crystal	system	theory	remark	passivation reaction energy (negative if exothermic) exchanging atoms with hcp Mg and α-Ga (Fermi level at mid-gap of GaN) [eV]
a Ga dangling bond (backed by three N) with Mg in place of the Ga near the interface of Si3N4 on the polar faces of GaN	0.6 Å into the GaN from interface 1, the Ga face, (0001), of GaN against Si3N4	r²SCAN	one site in one model; not checked against measurements	-0.81
Ga dangling bond with three N back-bonds where Mg replaces the Ga, near the SiO2/GaN interface on the polar faces	0.6 Å deep in GaN, interface 1, Ga-face (0001) GaN/SiO2	r²SCAN	one site in one model; not checked against measurements	-0.84